Calculated properties

compound; space group; method; volume [Å³/atom]
Bi2NiGeO6; R3; DFT (r2SCAN); 12.0
AgCu3In4Te8; P1; r²SCAN+rVV10; 30.7
sulvanite-type Cu3TaS4; -; DFT (r2SCAN); 20.6
SmMgGe; I4/mmm; DFT (r2SCAN); 23.2